DFT results

formula  system  functional  remark  core-level Zn 2p3/2 binding-energy shift (relative to the substrate's own line) [eV]
bare wurtzite ZnO(10-10)  surface Zn atom (bonded to 3 O, and to Cl of the adsorbate; level with the adsorbate-free surface's top heavy atom) beside intact adsorbed MoO2Cl2, coverage 0.75 per nm²  PBEsol ΔSCF on r2SCAN+rVV10 geometries  its lab check passed, but had no case like this; partly dissociated, with a bond stretched by over 18%; at best metastable, as a reacted form is lower  0.87